Calculated properties

DFT-r2SCAN gives the point defect Va_O^0 in orthorhombic KLaPdO3 (space group Immm, no. 71) (O-rich) a formation energy of 2.27 eV. r²SCAN+rVV10 predicts that orthorhombic CdInAsS (space group Pca21, no. 29) has a shear modulus of 22 GPa and a Young's modulus of 58 GPa. r²SCAN+rVV10 gives the (001) surface of ZnAl(HAsO4)(AsO4)·2H2O (space group P21) a surface energy of 0.53 J/m2. DFT-r2SCAN predicts that trigonal Hf3Mn8Al (space group P3m1, no. 156) has a density of 9.10 g/cm³, an energy above competing phases of 35 meV/atom, a cohesive energy of 4.21 eV/atom and a states at Fermi level of 0.62 per eV per atom. the study of a defect (r²SCAN, against HSE06's band edges) gives O on Zr's site in Er4Zr3O12 (space group P-1) a defect's formation energy in mid-gap, under the growth that favours it of 4.23 eV. the study of doping limits (r²SCAN, against HSE06's band edges) gives HfSnO4 (space group P2/c) a n-type doping limit below the conduction-band bottom of 0.35 eV. DFT-r2SCAN gives wurtzite-stannite Cu2CdSiS4 (120) a surface energy of 0.31 J/m2. DFT-r2SCAN gives orthorhombic Zr3BN (023) (space group Cmcm, no. 63) a work function of 4.02 eV. DFT-r2SCAN predicts that triclinic Hf15PtC8N8 (01-1) (space group P1, no. 1) has a surface energy of 2.27 J/m2. r²SCAN+U+rVV10 gives monoclinic Ti4NbO8 (space group Cm, no. 8) a formation energy of -2.94 eV/atom. DFT-r2SCAN predicts that CuPt-ordered GaAlAs2 (space group R3m, no. 160) (temperature: 300, carriers: electrons, doping: 19) has a polar phonon's effective energy of 40 meV and a longitudinal modulus, as AMSET was given it of 136 GPa. r²SCAN+rVV10 gives rhombohedral AlSiTe (space group R-3m, no. 166) a volume of 27.1 Å³/atom.